{"compound": "Si dangling bond (backed by two C and one N) with added OH near the interface of nitrided SiO2 on 4H-SiC(11-20)", "system": "interface 1, depth 0.7 Å on the 4H-SiC side", "method": "HISS", "remark": "one site in one model; the site was built around H, so may be tight; a lower structure may be missing; its depth differs with its charge; not checked against measurements", "passivation reaction energy (negative if exothermic) exchanging atoms with O2 molecules and H2 molecules (Fermi level at mid-gap of 4H-SiC) [eV]": -5.39, "reaction energy of passivation by H₂O with 1/2 H₂ released (negative if exothermic), EF at mid-gap of 4H-SiC [eV]": -2.63}